formula, space group, system, method, result
SnGaPdIrSr, #129, -, DFT (r2SCAN), field gradient Vzz (Sn) -5.87 ×10²¹ V/m²; field gradient's asymmetry (Sn) 0.00
Ti2SiSb3, #115, 121Sb Mössbauer parameters, DFT (r2SCAN), mean isomer shift against InSb 0.40 mm/s